DFT results

compound & space group & functional & elongation of the equilibrium shape & flatness of the equilibrium shape & share of the equilibrium shape on its main form of face [%] & mean surface energy of the equilibrium shape [J/m²] & formation energy of a 5 nm particle [eV per atom] & sphericity of the equilibrium shape \\
\hline
Sm2CuAs3O & Pnma & r²SCAN & 1.05 & 1.022 & 27 & 0.95 & -1.474 & 0.91 \\
ordered Mg$_{0.75}$Zn$_{0.25}$Se & P$\bar{4}$3m, no. 215 & r2SCAN+rVV10 & 1 & 1 & 100 & 0.608 & -1.155 & 0.90 \\
RuAsTe & P2$_{1}$/c, no. 14 & r2SCAN+rVV10 & 1.01 & 1.18 & 28 & 1.36 & -0.272 & 0.918 \\
SrAuIn & Pnma & r2SCAN+rVV10 & 1.08 & 1.1 & 34 & 0.85 & -0.560 & 0.95 \\